First-principles data

Task: estimate the HSE06 result for PbSnGe4S2Te4 [Cm] ((001) in-plane biaxial strain of -1.5%).
Answer: mean atomic volume 26.9 Å³ per atom

Q: What does HSE12 give for ordered Ta0.75Nb0.25CoGe [P-43m] (ε_[110] = +0.5%, uniaxial)?
A: The mean atomic volume is 14.9 Å³ per atom.

Task: estimate the vdW-DF3-opt1 result for In4PN2Sb [Pm].
Answer: mean atomic volume 21.5 Å³ per atom

Task: estimate the SG4 result for IrPtSn4 [P4/mmm] (+0.8% biaxial strain in the (001) plane).
Answer: mean atomic volume 21.8 Å³ per atom

Task: estimate the HISS result for Ga5N3As2 [R3m] (at 7.5 GPa).
Answer: mean atomic volume 14.3 Å³ per atom

Q: What does LDA give for Al2Ga2N3Sb [Cm]?
A: The mean atomic volume is 14.8 Å³ per atom.

Task: estimate the HSE06 result for ordered Mg0.5Zn0.5S0.25Te0.5Se0.25 [Pm].
Answer: mean atomic volume 27.0 Å³ per atom

Q: What does PET-OMat-S (machine-learned potential) give for YNiP [P63/mmc]?
A: The mean atomic volume is 16.9 Å³ per atom.